Task: estimate the GGA-PBEsol result for ZnTiO3 (space group Pnma) (on the lattice of ZnZrO3) (remark: doubtful: a control may not isolate what it is meant to, or may not be quite as described).
Answer: mean electronic relative permittivity 7.170

Q: What does GGA-PBEsol give for LuZnPO (space group R-3m) (under uniaxial strain of -2.4% in the [1-100] direction) (remark: doubtful)?
A: The mean electronic relative permittivity is 8.872 and the long-wavelength refractive index (mean over directions) is 2.978.

Q: What does r²SCAN give for FrNa2AsTe4 (space group I-42m) (remark: doubtful)?
A: The mean electronic relative permittivity is 5.263 and the long-wavelength refractive index (mean over directions) is 2.294.

Q: What does GGA-PBEsol give for CsKPdI2Cl2 (space group P2/m) (remark: doubtful)?
A: The mean electronic relative permittivity is 3.904 and the long-wavelength refractive index (mean over directions) is 1.976.